| compound | space group | system | functional | calculated lowest direct band-gap energy E_dir [eV] | experimental value |
|---|---|---|---|---|---|
| Be3Se4Zn | P-43m, cubic | (110) in-plane biaxial strain of +1.5%, no out-of-plane cell relaxation | r2SCAN+D4 | 3.122 | - |
| ordered In0.5Al0.5Sb | R3m, rhombohedral | ε_biax = -1.5% in the (0001) plane | HSE | 1.127 | - |
| Te | P3121, trigonal | - | HSE | 1.082 | band gap 0.32 eV (300 K, direct) |
| CsCdYF6 | P312 | on the lattice of RbCdYF6 | DSH | 11.20 | - |